DFT results

α-cristobalite SiO2(101) with a single-silanol density of 4.9 nm⁻², reaction O-H* + BCl3 + MeNH2 → O-BCl2* + MeNH2·HCl (first ligand exchange), cell area 1.63 nm² by RPBE//r2SCAN+rVV10 (remark: r2SCAN+rVV10 missed its lab check on barriers; a barrierless path may exist; a higher saddle may lie on the way; the saddle covers only a later part of the step) => E_a from the initial state of the path 0.14 eV, relative energy of the TS (separated reactants = 0) -1.06 eV, overall E_a (max. rise from any state to a later state, incl. desorption) 0.58 eV
cubic AlAs, titanium atom occupying an aluminum lattice site, overall spin moment 0 μB when the defect charge is +1, 1 μB when it is 0 by DFT-r2SCAN (remark: such values missed their lab check) => emission linewidth at 0 K for electron capture by the +1 charge state 0.16 eV, full width at half maximum of the emission band at 0 K for hole capture at charge 0 0.16 eV
intermediate in the gas-phase ligand metathesis TiH3Cl + BH3 → TiH4 + BH2Cl, spin singlet, original and newly formed bonds coexisting by ωB97X-D3(BJ) => B–Cl distance (bond formed in the reaction) 1.91 Å, Mayer bond order (MBO) of the B–Cl bond created during the reaction 0.86
Si0.5Ge0.5(100)-(2×1):Cl (one Cl per dimer atom), etch step H(g) → H (on the site's neighbour Ge), with the surface's Si-Ge parted (the first reaction of H• near the Si-Ge back bond of (*Ge)2SiCl2; once the site has reacted with 1 Cl2), near the site: one Ge that starts bonded to Si at 2.37, Si at 2.39, Si at 2.42 and Ge at 2.47 Å, 1.22 nm² cell by HSE06-D3(BJ)//r2SCAN+rVV10 (remark: includes the strain of a crowded layer; its k-points omit Γ, so the gap may be too wide; one random arrangement of the alloy; the saddle may be that of another motion) => theoretical E_gap (thin slab, incl. surface states, TS) 1.89 eV
amorphous oxide of In and Zn in the atomic ratio 1:2, O atom (neighbours Zn at 1.96 Å (which has 4 O), Zn at 1.97 Å (4 O), Zn at 1.99 Å (4 O), Zn at 2.04 Å (4 O)), defect-free, quenched sample 2, rearranged to a lower-energy structure, broadened by 1 eV, energy axis aligned to the experimental ZnO peak by LAK with a full core hole on r2SCAN geometries (remark: such values missed their lab check; a learned potential made the glass) => photon energy at which the O K-edge absorption cross section first reaches 0.25 Mb 532.13 eV, O K-edge XAS intensity-weighted average energy (IWAE, 528–548 eV) 538.62 eV, position of the 1st of 2 absorption peaks at the O K edge 534.4 eV, O K-edge absorption peak energy (2nd of 2 peaks) 539.4 eV
monoclinic O2Zr, complex formed by a silicon atom occupying a zirconium lattice site and a carbon atom occupying an oxygen lattice site, most stable configuration of each charge state by DFT-r2SCAN (remark: the supercell may bias an open shell's anisotropy; not checked against measurements) => lowest principal value of the elastic dipole tensor for q = +3, E_F = E_VBM (positive = expansive) -4.2 eV, elastic dipole P_mid (intermediate eigenvalue, positive for outward expansion of the crystal), charge +3, E_F = VBM -0.3 eV, P_max(q = +3, E_F = E_VBM), largest eigenvalue of the elastic dipole tensor (positive = expansion) 6.6 eV
monoclinic HfO2(001) sandwiched between TaN(001) electrodes, Hf atom (bonded to 4 O at 2.01 to 2.10 Å, 1 H at 2.29 Å and 1 N at 2.43 Å; bonded to the added H; 2.5 Å into the monoclinic HfO2(001) from the electrode's outer plane) at interstitial H (1.8 Å into the monoclinic HfO2(001) from the electrode's outer plane) in a stack by LAK ΔSCF on r2SCAN geometries (remark: atoms' shifts narrowly missed their lab check; one small model of the interface; the stack has a lower, rebuilt form; a final state screened by an electron from the metal, up to 1 eV under the poorly screened one; the oxide's binding energies are probably too high) => Hf 4f BE shift vs. HfF4(g) (solid from E_F, gas from E_vac) -7.71 eV
cleavage of the Si–O bond in the cluster model Si(NH2)2(OH)–OSiH3 of silicon oxynitride by HF with HCl in water, 3 additional explicit water molecules, 1 M preassociated etchant, associative pathway by ωB97M-V/SMD//B3LYP-D4 (remark: this method missed its lab check) => Gibbs energy change ΔG for forming the prereaction complex from the separated reactants at 25 °C -23.6 kJ mol⁻¹, ΔG‡(TS1) vs. separated reactants (Si–F formation + H transfer, 25 °C) -12.6 kJ mol⁻¹, ΔG(INT1, adduct) at 25 °C relative to separated reactants -61.5 kJ mol⁻¹, ΔG(IM2) relative to isolated reactants (adduct, T = 25 °C) -47.4 kJ mol⁻¹, Gibbs free energy of TS3 (3 H transfers) relative to the separated reactants at 25 °C -45.4 kJ mol⁻¹, G(INT3, adduct) − G(separated reactants) at 25 °C -108.4 kJ mol⁻¹
orthorhombic CMo2 (No. 60), decohesion between adjacent (001) planes, ζ-Fe2N type, a < c < b by DFT-r2SCAN (remark: this method missed its lab check; leaves out plastic flow and lattice trapping) => ideally brittle (Griffith) mode I toughness, minimised over crack front orientation 1.68 MPa m^0.5, maximum Griffith mode-I fracture toughness over crack-front directions 1.70 MPa m^0.5
the gas-phase protolysis SiH(N(CH3)2)3 + PH3 → CH3N(CH3)SiH(PH2)N(CH3)CH3 + HN(CH3)2 by ωB97M-V//ωB97X-D3(BJ) (remark: this method missed its lab check on activation energies) => ΔH‡ (298 K, singlet path, vs. separated reactants) 138.2 kJ mol⁻¹
a-In–Ga–Zn–O with cation ratio In:Ga:Zn = 3:1:1, O atom (bonded to 2 In and 2 Zn; 3.20 Å from the defect) at interstitial H (charge -1; as a hydroxyl; nearest metals Zn at 2.5 Å, In at 2.6 Å, In at 2.6 Å, Ga at 2.6 Å and In at 2.9 Å) by LAK on r2SCAN geometries (remark: such values missed their lab check; a learned potential made the glass; metals trap two of the electrons, and in HSE06 such forms are almost never as stable as charge +1; includes a lasting rearrangement of the glass) => C_Q(¹⁷O) 2.57 MHz
B diffusion along the Σ11 (332)[1-10] symmetric tilt grain boundary in bcc Mo by DFT-PBEsol (remark: the same calculation in r2SCAN missed its lab check) => segregation energy from the Mo lattice interior, most stable bulk site as reference (negative = stable segregation) -2.34 eV